Within HSE06, CdPb3SSe3 (space group Cm) is found to have a calculated band gap of 1.2 eV.
Within HSE06, P incorporated on the O sublattice (next to 1 Ga and 2 Ge) in α-Ga4GeO8 (1 in 24) is found to have a lattice constant a of 12.19 Å, a lattice constant b of 3.033 Å, a lattice constant c of 9.605 Å, a mean distance from the doped site to its 3 nearest neighbours of 2.282 Å and a change in volume per atom of 2.381 %.
Within HSE06, the (001) surface of Co2Ge (space group P4/nmm) (17.5 Å film) is found to have a magnetic moment of 1.2 μB per atom.
O incorporated on the N sublattice (site 2 of 6) in Ti4ZrHfN6 (space group P3m1) (1 in 24) was studied in r2SCAN, where its lattice constant a equals 3.081 Å, its lattice constant c equals 15.04 Å, its mean distance from the doped site to its 6 nearest neighbours equals 2.271 Å and its change in volume per atom equals 0.148 %.